DFT results

monoclinic HfO2 (space group P21/c), Ca on Hf's site next to Si on Hf's site, charge -1, spin 1/2, about C1 symmetry, nucleus: O with 1 Si at 1.83 Å and 2 Hf at 2.12 Å, 2.48 Å from the atom with the most spin | PBEsol on HSE06 geometries (remark: this charge is never the stable one) | ¹⁷O Fermi contact term -2.87 MHz | anisotropic part b of the ¹⁷O hyperfine interaction (A∥ = a_iso + 2b) -5.02 MHz | ¹⁷O C_Q -2.51 MHz | integrated spin magnetization in the atom's Voronoi volume 0.030 electrons